First-principles data

rhombohedral Ni2PdCa (R-3m, No. 166), neutral Ni vacancy, 36-atom simulation cell | HSE06 | density of states within about 0.4 eV of the Fermi level: 0.244 states/eV per atom | spin polarisation near the Fermi level: -12.39 % | net spin moment of the cell: 10.81 μB | largest spin moment on one atom: 0.997 μB
orthorhombic V2Nb2TiB6 (Cmmm, No. 65) | OFR2 | density of states within about 0.4 eV of the Fermi level: 0.263 states/eV per atom
hexagonal PtYAs (P6_3/mmc, No. 194), neutral interstitial As, 36-atom simulation cell | HSE06 | density of states within about 0.4 eV of the Fermi level: 0.171 states/eV per atom
tetragonal Al2Ru4Sc5Lu (I4/mmm, No. 139) | r2SCAN | density of states within about 0.4 eV of the Fermi level: 0.461 states/eV per atom | energy of mixing from Sc3Ru2Al and Lu3Ru2Al in the P4/mmm structure: -1.747 meV/atom
HfFe4Ge2 (P42/mnm) | r2SCAN | density of states within about 0.4 eV of the Fermi level: 0.661 states/eV per atom | spin polarisation near the Fermi level: -35.58 % | largest spin moment on one atom: 2.620 μB
cubic PdBi2 (Pa-3, No. 205), neutral Pd-on-Bi antisite, 24-atom simulation cell | r2SCAN | density of states within about 0.4 eV of the Fermi level: 0.482 states/eV per atom
tetragonal Al6Cu2IrRu3 (P4/mmm, No. 123), neutral Ru vacancy (14-fold site), 48-atom simulation cell | r²SCAN+rVV10 | density of states within about 0.4 eV of the Fermi level: 0.414 states/eV per atom
L10 RhV, Nb substituting for Rh, 1 out of 16 | vdW-DF-cx | density of states within about 0.4 eV of the Fermi level: 1.038 states/eV per atom